Calculated properties

| compound | symmetry | functional | remark | result |
|---|---|---|---|---|
| Sc3Ni4Ge2Si2 | Immm | r2SCAN meta-GGA | - | absorption cross section per particle volume (C_abs/V) for a small sphere immersed in water, 400 to 700 nm 15 μm²/μm³; absorption cross section per particle volume (C_abs/V) for a small sphere immersed in water, 700 to 1350 nm 4.5 μm²/μm³ |
| Ba₂PtRhZn₆ | Fm3̄m, no. 225 | r2SCAN meta-GGA | - | 5p-projected electron count per Ba site in the occupied bands 6.0; normalized first moment of the occupied Ba 5p projected density of states about E_F -14.28 eV; 4d-projected electron count per Rh site in the occupied bands 8.9; normalized first moment of the occupied Rh 4d projected density of states about E_F -2.55 eV; 5d-projected electron count per Pt site in the occupied bands 9.4; normalized first moment of the occupied Pt 5d projected density of states about E_F -3.56 eV |
| IrNi₄Sc | F4̄3m, no. 216 | r2SCAN meta-GGA | - | position of the reflectivity dip 550 nm; reflectance at the dip minimum 57 % |
| Ba₃Sn₄Sr₄ | Immm, no. 71 | r2SCAN meta-GGA | - | electron effective mass 0.45 m0 |
| CsO₆PaU | Imma, no. 74 | r2SCAN meta-GGA | - | EFG tensor eigenvalue V_zz for Cs 0.25 ×10²¹ V/m²; EFG asymmetry parameter η at the Cs site 0.18; absolute value of eQV_zz/h at the cesium nucleus 0.021 MHz; maximum cesium nuclear quadrupole resonance (NQR) frequency 0.004 MHz; EFG tensor eigenvalue V_zz for Pa 9.43 ×10²¹ V/m²; EFG asymmetry parameter η at the Pa site 0.82 |
| Cu2HgO | I41/amd | r2SCAN meta-GGA | - | EFG tensor eigenvalue V_zz for Cu -7.67 ×10²¹ V/m²; EFG asymmetry parameter η at the Cu site 0.10; absolute value of eQV_zz/h at the copper nucleus 40.8 MHz; maximum copper nuclear quadrupole resonance (NQR) frequency 20.4 MHz; EFG tensor eigenvalue V_zz for O 4.35 ×10²¹ V/m²; EFG asymmetry parameter η at the O site 0.00 |
| AmS2O9 | P-1 | r2SCAN meta-GGA | - | magnitude of the Am spin magnetic moment with spin-orbit coupling 2.37 μB; net spin moment μ_S from a spin-orbit calculation 2.85 μB per formula unit |
| CeF₈Na₂Ni | P1̄, no. 2 | HSE06 hybrid DFT | - | maximum absolute local magnetic moment on Ni (atomic-sphere integration) 1.75 μB |
| FeTaZr | Imma, no. 74 | r2SCAN meta-GGA | metallic, and in good metals electrons carry most of the heat | bulk/shear modulus ratio 2.35; longitudinal sound velocity 4.72 km s⁻¹; sound velocity v_T (shear mode) 2.46 km s⁻¹; mean sound speed 2.75 km s⁻¹; Debye temperature θ_D 316 K; glass limit of κ_lat 0.80 W/(m K) |
| Ag₂Ni₄Si₇ | C2/m, no. 12 | r2SCAN meta-GGA | - | second-order elastic constant C46 -17.3 GPa |
| Ca2TiPt4Ga3 | P-4m2 | r2SCAN meta-GGA | - | magnetic moment 0.00 μB/atom |
| Na3Ce2ScS6 | C2/m | r2SCAN meta-GGA | - | energy above the convex hull 23 meV atom⁻¹; atomisation energy per atom 4.79 eV per atom; density ρ 3.48 g cm⁻³ |
| C7H7N3O6 | P-1 | r2SCAN+rVV10 shifted to the HSE06 gap | - | photon energy hν at the 1 per micron onset of direct absorption 3.42 eV; calculated onset–gap separation (E_onset − E_gap) 0.02 eV; photon energy hν at the 10 per micron onset of direct absorption 3.57 eV; direct absorption coefficient at 589 nm 0.00 per μm; limiting efficiency of a 0.5-micrometre-thick solar cell based on the direct absorption spectrum 1.6 % |
| GeS₂TeY₄ | P2/m, no. 10 | r2SCAN meta-GGA | - | R(450 nm) 29 %; R(550 nm) 31 %; R(633 nm) 33 %; R(650 nm) 33 % |
| HIPaS | R3m, no. 160 | HSE06 hybrid DFT | - | calculated bandgap energy 2.23 eV |
| Br₄NaSb | C2/c, no. 15 | r2SCAN+rVV10 | - | in-plane conduction-band effective mass 1.0 m0; m_e* (DOS) 2.5 m0; conduction band effective density of states N_c at 300 K 9.7e+19 cm⁻³; energy difference between the first and second conduction bands 0.25 eV; hole eff. mass 1.8 m0; in-plane hole mass 2.4 m0 |
| Cl₃GaHg | P2₁, no. 4 | r2SCAN+rVV10 | - | shear modulus 8.8 GPa; Young's modulus E 22.2 GPa; ν 0.27; density ρ 4.95 g cm⁻³; bulk modulus 14.1 GPa; A^U 3.0 |
| Cu₆Ga₂Zn | C2/m, no. 12 | r2SCAN meta-GGA | - | unscreened plasma frequency 8.23 eV; rms Fermi velocity ⟨v_F²⟩^(1/2) 11.6 ×10⁵ m/s; bulk resistivity × electron mean free path 8.63 ×10⁻¹⁶ Ω m²; minimum plasma energy ħω_p 7.42 eV; largest principal value of ω_p 8.82 eV; ρλ along the most favorable axis 7.62 ×10⁻¹⁶ Ω m² |
| SrGe3Se4 | Pm | r2SCAN+rVV10 shifted to the HSE06 gap | - | calculated onset–gap separation (E_onset − E_gap) 0.05 eV; photon energy hν at the 10 per micron onset of direct absorption 1.78 eV; direct absorption coefficient at 589 nm 18 per μm; limiting efficiency of a 0.5-micrometre-thick solar cell based on the direct absorption spectrum 27.6 % |
| Mg2Zn3Ga | Cm | r2SCAN meta-GGA | - | real permittivity ε′ at 633 nm -4.7; ε_2 at 633 nm 33 |
| Cl₁₀La₆Os | P1̄, no. 2 | r2SCAN+rVV10 | - | calculated bandgap energy 0.22 eV |
| NbZn₂Zr₃ | Cmmm, no. 65 | r2SCAN meta-GGA | - | mean atoms-in-molecules (AIM) charge on Zr 0.98 e; mean atoms-in-molecules (AIM) charge on Nb -0.82 e; mean atoms-in-molecules (AIM) charge on Zn -1.05 e |
| F₁₁Np₂Rb | Ibam, no. 72 | r2SCAN+U | - | energy above the convex hull 18 meV atom⁻¹; density ρ 4.33 g cm⁻³ |
| FeCo3Al4 | P4/mmm | r2SCAN meta-GGA | - | EFG tensor eigenvalue V_zz for Fe -4.20 ×10²¹ V/m²; EFG asymmetry parameter η at the Fe site 0.00 |